First-principles data

| Compound | Case | Method | Remark | Isotropic component of the ⁹¹Zr hyperfine tensor [MHz] |
|---|---|---|---|---|
| baddeleyite (zirconia) | Cl_O, charge 0, spin 1/2, on the O site with 3 Zr at a mean 2.09 Å, about C1 symmetry, nucleus: Zr with 7 O at 2.06 to 2.30 Å, 5.58 Å from the atom with the most spin | r2SCAN on HSE06 geometries | hardly checked against measurements for such a metal; much of the isotropic part may be the PAW potential's error; the isotropic part is numerically unsure by about 3 MHz; the orbital term is left out, and may be large; the isotropic part lacks core polarization; in a test radical the isotropic part was over 25% off the all-electron value | -4.62 |